Calculated properties

bixbyite In₂O₃ in Ia-3, no. 206, Rh-on-In substitution (RhIn), charge +2, spin 1, on the In site with 6 O at a mean 2.18 Å, about Ci symmetry, nucleus: In with 6 O at 2.10 to 2.45 Å, 3.39 Å from the atom with the most spin, mean of 2 alike
functional: hybrid DFT (HSE06)
remark: the isotropic part lacks core polarization
principal ¹¹⁵In hyperfine value (smallest in size): -4.25 MHz
principal ¹¹⁵In hyperfine value (middle in size): 4.64 MHz
principal ¹¹⁵In hyperfine value (largest in size): -6.02 MHz